1. LiZnAl (Imma), wavelength: 200, thickness: 10: DFT (r2SCAN) smallest principal plasma frequency ħω_p 5.18 eV, median-to-maximum ratio of the plasma frequencies along the three principal axes 0.98, reflectivity R(λ = 200 nm) 67 %, −Re(ε)/Im(ε) at a wavelength of 200 nm 1.83, color coordinate L* 90, redness (a*) -2
2. Ta8Al (I4/mmm), wavelength: 633, thickness: 10: DFT (PBE) smallest principal plasma frequency ħω_p 3.61 eV, energy Epl of the lowest-lying plasmon 20.72 eV, reflectivity R(λ = 633 nm) 63 %, −Re(ε)/Im(ε) at a wavelength of 633 nm 0.38, color coordinate L* 81, redness (a*) 1